Relaxed structures from a DFT study of an adlayer of N(CH3)2 on Al-terminated NiAl(100)

They can include metastable forms and reference structures, such as a clean host or a free molecule. Learned potentials proposed many of the starting structures, and made any amorphous part.

A slab (Al48C6H18N3Ni36), relaxed in rev-vdW-DF2 with the first 48 atoms held:
111
Lattice="10.3862 0 0 -3.9947 9.5872 0 0 0 25" pbc="T T F"
Al 1.997 0.4 6
Al 5.992 1.198 6
Al -0.399 1.997 6
Al 3.595 2.796 6
Al 7.59 3.595 6
Al 1.198 4.394 6
Al 5.193 5.193 6
Al -1.198 5.992 6
Al 2.796 6.791 6
Al 6.791 7.59 6
Al 0.399 8.389 6
Al 4.394 9.188 6
Ni 0 0 7.44
Ni 3.995 0.799 7.44
Ni 7.989 1.598 7.44
Ni 1.598 2.397 7.44
Ni 5.593 3.196 7.44
Ni -0.799 3.995 7.44
Ni 3.196 4.794 7.44
Ni 7.19 5.593 7.44
Ni 0.799 6.392 7.44
Ni 4.794 7.19 7.44
Ni -1.598 7.989 7.44
Ni 2.397 8.788 7.44
Al 1.997 0.4 8.881
Al 5.992 1.198 8.881
Al -0.399 1.997 8.881
Al 3.595 2.796 8.881
Al 7.59 3.595 8.881
Al 1.198 4.394 8.881
Al 5.193 5.193 8.881
Al -1.198 5.992 8.881
Al 2.796 6.791 8.881
Al 6.791 7.59 8.881
Al 0.399 8.389 8.881
Al 4.394 9.188 8.881
Ni 0 0 10.321
Ni 3.995 0.799 10.321
Ni 7.989 1.598 10.321
Ni 1.598 2.397 10.321
Ni 5.593 3.196 10.321
Ni -0.799 3.995 10.321
Ni 3.196 4.794 10.321
Ni 7.19 5.593 10.321
Ni 0.799 6.392 10.321
Ni 4.794 7.19 10.321
Ni -1.598 7.989 10.321
Ni 2.397 8.788 10.321
Al 1.245 4.35 11.733
Al -1.202 6.013 11.734
Al 0.387 8.376 11.737
Al 1.971 0.433 11.774
Al 5.963 1.169 11.778
Al -0.4 2.007 11.764
Al 3.614 2.767 11.784
Al 7.61 3.631 11.756
Al 5.208 5.21 11.785
Al 2.857 6.786 11.78
Al 6.714 7.616 11.784
Al 4.375 9.167 11.794
Ni 0.899 6.279 13.145
Ni 7.929 1.609 13.182
Ni -0.657 4.068 13.225
Ni 3.23 4.773 13.209
Ni -1.73 8.069 13.173
Ni 10.306 0.019 13.282
Ni 5.671 3.159 13.264
Ni 7.167 5.728 13.258
Ni 2.394 8.713 13.257
Ni 3.921 0.734 13.351
Ni 1.614 2.377 13.359
Ni 4.764 7.282 13.643
Al -1.169 6.054 14.447
Al 0.35 8.263 14.423
Al -0.462 2.068 14.529
Al 7.68 3.687 14.498
Al 3.668 2.769 14.581
Al 5.239 5.15 14.582
Al 1.907 0.377 14.723
Al 5.969 1.146 14.656
Al 1.302 4.383 14.692
Al 2.704 6.663 14.725
Al 4.247 9.342 14.741
Al 6.843 7.695 14.778
N 7.023 0.517 16.297
N 1.956 5.446 16.317
N -2.779 8.872 16.331
H 9.787 0.345 16.626
H 0.027 6.272 16.628
H -0.89 7.969 16.64
H 1.921 8.312 16.561
H 8.102 2.323 16.671
H 3.863 4.536 16.658
C 7.498 1.575 17.211
C 2.982 4.884 17.218
C 0.863 5.864 17.212
C -1.741 8.336 17.229
C 2.374 9.112 17.166
C -3.792 9.469 17.218
H 6.644 2.098 17.679
H 2.582 4.022 17.785
H 0.48 4.997 17.784
H -2.129 7.501 17.842
H 1.567 9.578 17.764
H 0.646 0.672 17.852
H 3.318 5.651 17.941
H 1.198 6.629 17.937
H 3.103 8.656 17.863
H 6.148 8.7 17.878
H -1.37 9.128 17.907
H 8.122 1.149 18.018

A slab (Al48C8H24N4Ni36), relaxed in rev-vdW-DF2 with the first 48 atoms held:
120
Lattice="10.3862 0 0 -3.9947 9.5872 0 0 0 25" pbc="T T F"
Al 1.997 0.4 6
Al 5.992 1.198 6
Al -0.399 1.997 6
Al 3.595 2.796 6
Al 7.59 3.595 6
Al 1.198 4.394 6
Al 5.193 5.193 6
Al -1.198 5.992 6
Al 2.796 6.791 6
Al 6.791 7.59 6
Al 0.399 8.389 6
Al 4.394 9.188 6
Ni 0 0 7.44
Ni 3.995 0.799 7.44
Ni 7.989 1.598 7.44
Ni 1.598 2.397 7.44
Ni 5.593 3.196 7.44
Ni -0.799 3.995 7.44
Ni 3.196 4.794 7.44
Ni 7.19 5.593 7.44
Ni 0.799 6.392 7.44
Ni 4.794 7.19 7.44
Ni -1.598 7.989 7.44
Ni 2.397 8.788 7.44
Al 1.997 0.4 8.881
Al 5.992 1.198 8.881
Al -0.399 1.997 8.881
Al 3.595 2.796 8.881
Al 7.59 3.595 8.881
Al 1.198 4.394 8.881
Al 5.193 5.193 8.881
Al -1.198 5.992 8.881
Al 2.796 6.791 8.881
Al 6.791 7.59 8.881
Al 0.399 8.389 8.881
Al 4.394 9.188 8.881
Ni 0 0 10.321
Ni 3.995 0.799 10.321
Ni 7.989 1.598 10.321
Ni 1.598 2.397 10.321
Ni 5.593 3.196 10.321
Ni -0.799 3.995 10.321
Ni 3.196 4.794 10.321
Ni 7.19 5.593 10.321
Ni 0.799 6.392 10.321
Ni 4.794 7.19 10.321
Ni -1.598 7.989 10.321
Ni 2.397 8.788 10.321
Al 1.925 0.447 11.749
Al 6.002 1.161 11.732
Al 3.585 2.833 11.732
Al 7.663 3.547 11.749
Al -1.161 5.997 11.734
Al 6.753 7.585 11.734
Al -0.4 1.997 11.842
Al 1.219 4.425 11.814
Al 5.181 5.201 11.763
Al 2.796 6.791 11.774
Al 0.412 8.381 11.763
Al 4.373 9.156 11.814
Ni 3.881 0.793 13.12
Ni 5.706 3.201 13.119
Ni 7.226 5.486 13.121
Ni -1.634 8.096 13.121
Ni 7.993 1.504 13.37
Ni 1.594 2.49 13.369
Ni -0.71 4.028 13.37
Ni 3.217 4.922 13.365
Ni 0.907 6.461 13.366
Ni 4.685 7.12 13.366
Ni 2.376 8.659 13.365
Ni 6.302 9.553 13.37
Al 5.889 1.167 14.408
Al 3.698 2.827 14.408
Al -1.211 6.098 14.411
Al 6.803 7.483 14.412
Al 1.96 0.423 14.64
Al 7.628 3.571 14.64
Al -0.4 1.997 14.73
Al 5.369 5.071 14.68
Al 0.223 8.51 14.68
Al 1.248 4.468 14.757
Al 4.343 9.113 14.758
Al 2.796 6.79 15.065
N 6.649 4.214 16.279
N -1.056 9.366 16.279
N 1.877 5.412 16.43
N 3.714 8.166 16.43
H 3.983 1.592 16.57
H 5.606 2.4 16.569
H 7.877 5.902 16.582
H -2.287 7.679 16.581
H 3.618 4.237 16.724
H 0.116 6.557 16.721
H 5.475 7.021 16.721
H 1.973 9.342 16.725
C 3.448 0.837 17.161
C 6.139 3.155 17.16
C 7.41 5.101 17.167
C -1.819 8.48 17.166
C 2.768 4.628 17.304
C 0.807 5.928 17.302
C 4.784 7.65 17.302
C 2.823 8.95 17.304
H 2.615 1.345 17.682
H 6.973 2.647 17.682
H 8.216 4.542 17.681
H 0.227 5.097 17.749
H 5.364 8.48 17.75
H -2.624 9.039 17.681
H 7.356 0.22 17.752
H 2.229 3.771 17.751
H 4.136 0.431 17.927
H 5.451 3.559 17.927
H 6.762 5.555 17.941
H -1.171 8.024 17.939
H 3.162 5.248 18.13
H 1.223 6.532 18.128
H 4.368 7.045 18.128
H 2.429 8.33 18.129

A slab (Al48C8H24N4Ni36), relaxed in rev-vdW-DF2 with the first 48 atoms held:
120
Lattice="10.3862 0 0 -3.9947 9.5872 0 0 0 25" pbc="T T F"
Al 1.997 0.4 6
Al 5.992 1.198 6
Al -0.399 1.997 6
Al 3.595 2.796 6
Al 7.59 3.595 6
Al 1.198 4.394 6
Al 5.193 5.193 6
Al -1.198 5.992 6
Al 2.796 6.791 6
Al 6.791 7.59 6
Al 0.399 8.389 6
Al 4.394 9.188 6
Ni 0 0 7.44
Ni 3.995 0.799 7.44
Ni 7.989 1.598 7.44
Ni 1.598 2.397 7.44
Ni 5.593 3.196 7.44
Ni -0.799 3.995 7.44
Ni 3.196 4.794 7.44
Ni 7.19 5.593 7.44
Ni 0.799 6.392 7.44
Ni 4.794 7.19 7.44
Ni -1.598 7.989 7.44
Ni 2.397 8.788 7.44
Al 1.997 0.4 8.881
Al 5.992 1.198 8.881
Al -0.399 1.997 8.881
Al 3.595 2.796 8.881
Al 7.59 3.595 8.881
Al 1.198 4.394 8.881
Al 5.193 5.193 8.881
Al -1.198 5.992 8.881
Al 2.796 6.791 8.881
Al 6.791 7.59 8.881
Al 0.399 8.389 8.881
Al 4.394 9.188 8.881
Ni 0 0 10.321
Ni 3.995 0.799 10.321
Ni 7.989 1.598 10.321
Ni 1.598 2.397 10.321
Ni 5.593 3.196 10.321
Ni -0.799 3.995 10.321
Ni 3.196 4.794 10.321
Ni 7.19 5.593 10.321
Ni 0.799 6.392 10.321
Ni 4.794 7.19 10.321
Ni -1.598 7.989 10.321
Ni 2.397 8.788 10.321
Al 5.992 1.198 11.735
Al 7.602 3.562 11.746
Al 5.211 5.183 11.745
Al 2.778 6.801 11.745
Al 0.387 8.422 11.746
Al 1.955 0.436 11.802
Al -0.357 1.961 11.802
Al 3.572 2.819 11.771
Al 1.195 4.398 11.757
Al -1.199 5.992 11.752
Al 6.794 7.586 11.757
Al 4.418 9.165 11.771
Ni 3.93 0.882 13.232
Ni 8.054 1.515 13.232
Ni 5.618 3.217 13.203
Ni -0.813 3.941 13.162
Ni 3.2 4.846 13.194
Ni 4.789 7.138 13.194
Ni -1.584 8.043 13.162
Ni 2.371 8.767 13.203
Ni 7.16 5.402 13.367
Ni 0.829 6.582 13.367
Ni 10.352 0.009 13.515
Ni 1.632 2.389 13.515
Al 5.992 1.199 14.447
Al -1.199 5.992 14.446
Al 1.178 4.5 14.465
Al 6.812 7.484 14.465
Al 2.017 0.334 14.739
Al -0.419 2.063 14.74
Al 3.689 2.896 14.654
Al 7.69 3.45 14.666
Al 5.127 5.128 14.653
Al 2.862 6.857 14.653
Al 0.299 8.535 14.667
Al 4.3 9.088 14.654
N 8.873 2.808 16.31
N 4.366 4.029 16.288
N 3.623 7.956 16.288
N -0.883 9.177 16.31
H 7.763 1.041 16.644
H 4.219 1.357 16.644
H 6.181 2.992 16.617
H -0.464 4.644 16.593
H 2.506 5.037 16.606
H 5.482 6.946 16.605
H -1.932 7.34 16.593
H 1.808 8.993 16.618
C 3.616 0.635 17.213
C 8.367 1.763 17.213
C 5.424 3.547 17.191
C -0.898 3.821 17.184
C 3.267 4.47 17.169
C 4.722 7.515 17.168
C -1.498 8.163 17.184
C 2.566 8.438 17.191
H 2.764 3.598 17.628
H 5.227 8.386 17.626
H 2.782 1.172 17.704
H 9.202 1.224 17.703
H 5.919 4.391 17.708
H 2.071 7.593 17.708
H -0.089 3.379 17.797
H -2.308 8.606 17.797
H -1.652 4.255 17.87
H -0.745 7.73 17.871
H 4.254 0.209 18.009
H 7.73 2.189 18.01
H 5.025 2.868 17.967
H 3.638 5.107 17.989
H 4.352 6.878 17.989
H 2.965 9.117 17.967

A slab (Al48C8H24N4Ni36), relaxed in rev-vdW-DF2 with the first 48 atoms held:
120
Lattice="10.3862 0 0 -3.9947 9.5872 0 0 0 25" pbc="T T F"
Al 1.997 0.4 6
Al 5.992 1.198 6
Al -0.399 1.997 6
Al 3.595 2.796 6
Al 7.59 3.595 6
Al 1.198 4.394 6
Al 5.193 5.193 6
Al -1.198 5.992 6
Al 2.796 6.791 6
Al 6.791 7.59 6
Al 0.399 8.389 6
Al 4.394 9.188 6
Ni 0 0 7.44
Ni 3.995 0.799 7.44
Ni 7.989 1.598 7.44
Ni 1.598 2.397 7.44
Ni 5.593 3.196 7.44
Ni -0.799 3.995 7.44
Ni 3.196 4.794 7.44
Ni 7.19 5.593 7.44
Ni 0.799 6.392 7.44
Ni 4.794 7.19 7.44
Ni -1.598 7.989 7.44
Ni 2.397 8.788 7.44
Al 1.997 0.4 8.881
Al 5.992 1.198 8.881
Al -0.399 1.997 8.881
Al 3.595 2.796 8.881
Al 7.59 3.595 8.881
Al 1.198 4.394 8.881
Al 5.193 5.193 8.881
Al -1.198 5.992 8.881
Al 2.796 6.791 8.881
Al 6.791 7.59 8.881
Al 0.399 8.389 8.881
Al 4.394 9.188 8.881
Ni 0 0 10.321
Ni 3.995 0.799 10.321
Ni 7.989 1.598 10.321
Ni 1.598 2.397 10.321
Ni 5.593 3.196 10.321
Ni -0.799 3.995 10.321
Ni 3.196 4.794 10.321
Ni 7.19 5.593 10.321
Ni 0.799 6.392 10.321
Ni 4.794 7.19 10.321
Ni -1.598 7.989 10.321
Ni 2.397 8.788 10.321
Al 6.018 1.195 11.723
Al 3.579 2.823 11.738
Al 7.62 3.557 11.749
Al -1.173 5.988 11.723
Al 6.774 7.617 11.738
Al 0.429 8.351 11.748
Al 1.943 0.409 11.754
Al -0.41 1.974 11.806
Al 1.221 4.419 11.825
Al 5.138 5.203 11.753
Al 2.786 6.768 11.806
Al 4.417 9.213 11.826
Ni 3.942 0.752 13.104
Ni 5.636 3.245 13.13
Ni 7.136 5.546 13.105
Ni -1.555 8.039 13.129
Ni -0.787 3.966 13.233
Ni 2.408 8.76 13.232
Ni 1.576 2.381 13.261
Ni 4.771 7.174 13.26
Ni -0.02 0.092 13.517
Ni 8.08 1.625 13.505
Ni 3.176 4.885 13.514
Ni 0.888 6.419 13.504
Al 5.932 1.218 14.392
Al 3.639 2.749 14.433
Al -1.259 6.011 14.392
Al 6.834 7.543 14.433
Al 2.088 0.322 14.682
Al 7.534 3.685 14.655
Al 1.165 4.36 14.729
Al 5.283 5.115 14.682
Al 0.344 8.479 14.654
Al 4.359 9.152 14.729
Al -0.329 2.118 14.806
Al 2.866 6.911 14.805
N 0.435 3.316 16.32
N 6.406 4.324 16.303
N 3.629 8.108 16.319
N -0.783 9.116 16.302
H 5.561 2.392 16.45
H -1.624 7.183 16.449
H 2.192 2.216 16.597
H -1.246 4.553 16.556
H 5.384 7.006 16.598
H 1.949 9.346 16.554
H 4.085 1.386 16.825
H 7.28 6.181 16.825
C 5.852 3.226 17.104
C -1.337 8.017 17.103
C 1.422 2.702 17.207
C -0.518 4.017 17.18
C 4.615 7.494 17.207
C 2.674 8.806 17.179
C 3.698 0.485 17.31
C 6.893 5.28 17.31
H 4.958 3.547 17.674
H -2.233 8.338 17.671
H 6.604 2.842 17.82
H -1.063 3.308 17.834
H 1.919 3.461 17.843
H -0.006 4.761 17.821
H -0.585 7.637 17.821
H 2.126 8.095 17.828
H 5.113 8.252 17.843
H 3.184 9.547 17.825
H 4.486 0.045 17.942
H 0.952 1.946 17.866
H 7.682 4.841 17.942
H 4.144 6.739 17.866
H 2.879 0.772 17.99
H 6.075 5.567 17.991

A slab (Al48C8H24N4Ni36), relaxed in rev-vdW-DF2 with the first 48 atoms held:
120
Lattice="10.3862 0 0 -3.9947 9.5872 0 0 0 25" pbc="T T F"
Al 1.997 0.4 6
Al 5.992 1.198 6
Al -0.399 1.997 6
Al 3.595 2.796 6
Al 7.59 3.595 6
Al 1.198 4.394 6
Al 5.193 5.193 6
Al -1.198 5.992 6
Al 2.796 6.791 6
Al 6.791 7.59 6
Al 0.399 8.389 6
Al 4.394 9.188 6
Ni 0 0 7.44
Ni 3.995 0.799 7.44
Ni 7.989 1.598 7.44
Ni 1.598 2.397 7.44
Ni 5.593 3.196 7.44
Ni -0.799 3.995 7.44
Ni 3.196 4.794 7.44
Ni 7.19 5.593 7.44
Ni 0.799 6.392 7.44
Ni 4.794 7.19 7.44
Ni -1.598 7.989 7.44
Ni 2.397 8.788 7.44
Al 1.997 0.4 8.881
Al 5.992 1.198 8.881
Al -0.399 1.997 8.881
Al 3.595 2.796 8.881
Al 7.59 3.595 8.881
Al 1.198 4.394 8.881
Al 5.193 5.193 8.881
Al -1.198 5.992 8.881
Al 2.796 6.791 8.881
Al 6.791 7.59 8.881
Al 0.399 8.389 8.881
Al 4.394 9.188 8.881
Ni 0 0 10.321
Ni 3.995 0.799 10.321
Ni 7.989 1.598 10.321
Ni 1.598 2.397 10.321
Ni 5.593 3.196 10.321
Ni -0.799 3.995 10.321
Ni 3.196 4.794 10.321
Ni 7.19 5.593 10.321
Ni 0.799 6.392 10.321
Ni 4.794 7.19 10.321
Ni -1.598 7.989 10.321
Ni 2.397 8.788 10.321
Al 1.951 0.448 11.747
Al 3.599 2.808 11.725
Al 7.643 3.544 11.75
Al -1.191 5.997 11.713
Al 6.743 7.595 11.74
Al 6.024 1.157 11.759
Al -0.405 1.991 11.81
Al 1.201 4.403 11.779
Al 5.167 5.229 11.768
Al 2.81 6.812 11.808
Al 0.434 8.38 11.764
Al 4.372 9.152 11.867
Ni 3.95 0.751 13.135
Ni 5.667 3.225 13.117
Ni 7.189 5.495 13.115
Ni -1.638 8.099 13.113
Ni 0.818 6.397 13.235
Ni 1.625 2.474 13.3
Ni -0.777 4.019 13.32
Ni 3.199 4.817 13.267
Ni 10.356 0.009 13.355
Ni 8.041 1.514 13.42
Ni 4.65 7.149 13.545
Ni 2.387 8.666 13.533
Al 3.692 2.787 14.431
Al -1.25 6.077 14.389
Al 6.808 7.52 14.423
Al 5.928 1.202 14.461
Al -0.335 2.042 14.647
Al 2.04 0.443 14.66
Al 7.57 3.579 14.654
Al 1.189 4.428 14.701
Al 5.338 5.104 14.687
Al 0.221 8.422 14.674
Al 2.669 6.641 14.821
Al 4.413 9.17 14.932
N 6.558 4.321 16.266
N 1.863 5.466 16.337
N -0.952 9.243 16.267
H -2.445 5.912 16.522
H 4.684 0.941 16.636
H 3.556 4.236 16.633
H 0.113 6.635 16.614
H -2.602 7.922 16.559
H 5.218 2.733 16.653
N 4.566 9.156 16.787
H 8.876 1.641 17.035
H 4.343 7.074 16.968
C 7.338 5.222 17.131
C -1.879 8.509 17.147
C 3.852 0.478 17.182
C 5.933 3.364 17.195
C 2.76 4.709 17.224
C 0.851 6.08 17.214
C 8.758 0.72 17.632
C 4.387 7.977 17.598
H 3.252 1.276 17.661
H 6.687 2.712 17.672
H 2.207 3.91 17.753
H 8.033 4.643 17.768
H 0.31 5.307 17.791
H 6.68 5.822 17.787
H -1.346 7.824 17.832
H -2.466 9.219 17.759
H 1.322 6.783 17.927
H 5.389 3.896 17.997
H 3.224 5.367 17.982
H 0.295 9.434 17.978
H 3.458 8.016 18.214
H 9.665 0.62 18.271
H 7.902 0.882 18.328
H 5.229 7.836 18.314

A slab (Al48C10H30N5Ni36), relaxed in rev-vdW-DF2 with the first 48 atoms held:
129
Lattice="10.3862 0 0 -3.9947 9.5872 0 0 0 25" pbc="T T F"
Al 1.997 0.4 6
Al 5.992 1.198 6
Al -0.399 1.997 6
Al 3.595 2.796 6
Al 7.59 3.595 6
Al 1.198 4.394 6
Al 5.193 5.193 6
Al -1.198 5.992 6
Al 2.796 6.791 6
Al 6.791 7.59 6
Al 0.399 8.389 6
Al 4.394 9.188 6
Ni 0 0 7.44
Ni 3.995 0.799 7.44
Ni 7.989 1.598 7.44
Ni 1.598 2.397 7.44
Ni 5.593 3.196 7.44
Ni -0.799 3.995 7.44
Ni 3.196 4.794 7.44
Ni 7.19 5.593 7.44
Ni 0.799 6.392 7.44
Ni 4.794 7.19 7.44
Ni -1.598 7.989 7.44
Ni 2.397 8.788 7.44
Al 1.997 0.4 8.881
Al 5.992 1.198 8.881
Al -0.399 1.997 8.881
Al 3.595 2.796 8.881
Al 7.59 3.595 8.881
Al 1.198 4.394 8.881
Al 5.193 5.193 8.881
Al -1.198 5.992 8.881
Al 2.796 6.791 8.881
Al 6.791 7.59 8.881
Al 0.399 8.389 8.881
Al 4.394 9.188 8.881
Ni 0 0 10.321
Ni 3.995 0.799 10.321
Ni 7.989 1.598 10.321
Ni 1.598 2.397 10.321
Ni 5.593 3.196 10.321
Ni -0.799 3.995 10.321
Ni 3.196 4.794 10.321
Ni 7.19 5.593 10.321
Ni 0.799 6.392 10.321
Ni 4.794 7.19 10.321
Ni -1.598 7.989 10.321
Ni 2.397 8.788 10.321
Al 1.957 0.433 11.739
Al 7.63 3.565 11.74
Al 5.185 5.193 11.726
Al 0.406 8.382 11.727
Al 6.043 1.165 11.76
Al 3.556 2.825 11.756
Al 1.199 4.392 11.796
Al -1.149 5.976 11.75
Al 2.794 6.787 11.777
Al 6.736 7.617 11.753
Al 4.397 9.194 11.809
Al -0.402 1.995 11.882
Ni 4.022 0.854 13.109
Ni 5.581 3.126 13.114
Ni 7.256 5.621 13.098
Ni -1.674 7.977 13.096
Ni 3.18 4.837 13.297
Ni 0.865 6.391 13.292
Ni 4.722 7.175 13.275
Ni 2.406 8.726 13.288
Ni 1.594 2.505 13.436
Ni -0.707 4.051 13.428
Ni 8.013 1.489 13.483
Ni 6.293 9.553 13.479
Al 2.038 0.388 14.416
Al 7.561 3.622 14.415
Al 5.259 5.148 14.426
Al 0.331 8.426 14.431
Al -1.25 6.123 14.623
Al 6.829 7.476 14.628
Al 5.9 1.223 14.655
Al 3.704 2.75 14.652
Al 1.253 4.472 14.757
Al 4.317 9.067 14.761
Al -0.381 2.028 14.877
Al 2.785 6.764 14.963
N -2.401 6.822 16.25
N 4.817 1.99 16.283
N 1.885 5.424 16.381
N 3.675 8.068 16.374
H -1.834 8.831 16.545
H 5.941 3.75 16.6
H 7.339 4.851 16.573
H 1.824 9.021 16.648
H 3.69 0.241 16.669
N -0.263 2.238 16.746
H 3.744 4.481 16.658
H 0.12 6.53 16.704
H 5.414 6.918 16.675
H 1.556 1.238 16.948
H 8.237 3.11 16.957
C -2.018 7.926 17.135
C 4.13 1.083 17.215
C 5.54 2.908 17.175
C 2.826 4.679 17.226
C 7.616 5.732 17.159
C 2.716 8.768 17.235
C 0.795 5.866 17.262
C 4.735 7.559 17.253
C 0.687 1.526 17.554
C 8.992 2.59 17.558
H 2.396 3.719 17.568
H 0.223 5 17.64
H 7.14 0.109 17.658
H 6.365 2.388 17.687
H -1.113 7.704 17.731
H 5.315 8.389 17.701
H 3.342 1.618 17.768
H -1.917 5.461 17.804
H 6.772 5.997 17.821
H -2.835 8.149 17.843
H 0.262 0.598 18.003
H 4.83 0.682 17.968
H 8.499 1.697 18.013
H 4.874 3.312 17.959
H 3.099 5.261 18.125
H 1.182 6.424 18.133
H 4.317 6.959 18.08
H 2.401 8.131 18.08
H 1.05 2.142 18.408
H -1.112 3.251 18.409

A slab (Al48C10H30N5Ni36), relaxed in rev-vdW-DF2 with the first 48 atoms held:
129
Lattice="10.3862 0 0 -3.9947 9.5872 0 0 0 25" pbc="T T F"
Al 1.997 0.4 6
Al 5.992 1.198 6
Al -0.399 1.997 6
Al 3.595 2.796 6
Al 7.59 3.595 6
Al 1.198 4.394 6
Al 5.193 5.193 6
Al -1.198 5.992 6
Al 2.796 6.791 6
Al 6.791 7.59 6
Al 0.399 8.389 6
Al 4.394 9.188 6
Ni 0 0 7.44
Ni 3.995 0.799 7.44
Ni 7.989 1.598 7.44
Ni 1.598 2.397 7.44
Ni 5.593 3.196 7.44
Ni -0.799 3.995 7.44
Ni 3.196 4.794 7.44
Ni 7.19 5.593 7.44
Ni 0.799 6.392 7.44
Ni 4.794 7.19 7.44
Ni -1.598 7.989 7.44
Ni 2.397 8.788 7.44
Al 1.997 0.4 8.881
Al 5.992 1.198 8.881
Al -0.399 1.997 8.881
Al 3.595 2.796 8.881
Al 7.59 3.595 8.881
Al 1.198 4.394 8.881
Al 5.193 5.193 8.881
Al -1.198 5.992 8.881
Al 2.796 6.791 8.881
Al 6.791 7.59 8.881
Al 0.399 8.389 8.881
Al 4.394 9.188 8.881
Ni 0 0 10.321
Ni 3.995 0.799 10.321
Ni 7.989 1.598 10.321
Ni 1.598 2.397 10.321
Ni 5.593 3.196 10.321
Ni -0.799 3.995 10.321
Ni 3.196 4.794 10.321
Ni 7.19 5.593 10.321
Ni 0.799 6.392 10.321
Ni 4.794 7.19 10.321
Ni -1.598 7.989 10.321
Ni 2.397 8.788 10.321
Al 1.957 0.43 11.74
Al 7.631 3.562 11.739
Al 5.187 5.199 11.726
Al 0.407 8.388 11.726
Al 6.032 1.169 11.756
Al 3.545 2.83 11.759
Al 1.195 4.387 11.808
Al -1.143 5.965 11.753
Al 2.798 6.795 11.777
Al 6.742 7.607 11.75
Al 4.394 9.19 11.796
Al -0.397 2 11.882
Ni 4.007 0.868 13.113
Ni 5.566 3.14 13.109
Ni 7.267 5.604 13.096
Ni -1.663 7.962 13.097
Ni 3.187 4.854 13.287
Ni 0.87 6.406 13.275
Ni 4.728 7.19 13.289
Ni 2.413 8.745 13.296
Ni 7.995 1.489 13.438
Ni 6.301 9.532 13.43
Ni 1.575 2.504 13.481
Ni -0.701 4.028 13.477
Al 2.027 0.373 14.415
Al 7.551 3.606 14.416
Al 5.262 5.156 14.43
Al 0.335 8.434 14.426
Al -1.236 6.107 14.627
Al 6.843 7.459 14.622
Al 5.884 1.244 14.651
Al 3.689 2.77 14.654
Al 1.276 4.513 14.759
Al 4.339 9.107 14.755
Al -0.416 1.968 14.879
Al 2.808 6.815 14.961
N -2.392 6.763 16.248
N 4.774 2.004 16.281
N 1.918 5.51 16.373
N 3.708 8.153 16.378
H 7.434 4.752 16.546
H 3.653 0.242 16.602
H 3.77 4.561 16.646
H -1.758 8.739 16.569
N -0.526 1.768 16.748
H 5.902 3.754 16.663
H 0.176 6.657 16.674
H 5.471 7.042 16.699
H 1.851 9.099 16.656
H 1.362 0.901 16.956
H 8.038 2.762 16.951
C 7.615 5.659 17.135
C 4.054 1.085 17.176
C 5.462 2.912 17.211
C 2.877 4.81 17.232
C -2.025 7.854 17.156
C 2.769 8.898 17.225
C 0.856 6.015 17.251
C 4.798 7.708 17.257
H 7.194 0.269 17.569
C 0.603 1.411 17.561
C 8.904 2.47 17.558
H 5.374 8.573 17.634
H 3.229 1.606 17.689
H 2.45 3.879 17.652
H 0.277 5.185 17.698
H 6.709 5.879 17.731
H 6.251 2.378 17.764
H -1.954 5.439 17.843
H -1.174 7.596 17.812
H -2.875 8.119 17.807
H 4.722 0.684 17.959
H 1.091 2.3 18.028
H 4.764 3.314 17.965
H -1.061 3.395 18.018
H 3.19 5.445 18.08
H 1.273 6.615 18.08
H 4.411 7.152 18.13
H 2.493 8.314 18.122
H 0.32 0.739 18.403
H 8.538 1.846 18.405
